Simulation summary

When hafnium-site lutetium (Lu_Hf) in hafnium dioxide in Pca21 (charge 0, spin 1/2, about C1 symmetry, nucleus: Hf with 7 O at 2.03 to 2.24 Å, 2.24 Å from the atom with the most spin) is calculated with r2SCAN on HSE06 geometries (remark: a lower, rearranged state exists; the defect's images may have set the spin's place; the electron may be partly the host's own; the isotropic part lacks core polarization), the ¹⁷⁷Hf Fermi contact hyperfine interaction is -8.22 MHz and the axial part (A∥ − A_iso)/2 of the ¹⁷⁷Hf hyperfine tensor is 0.40 MHz.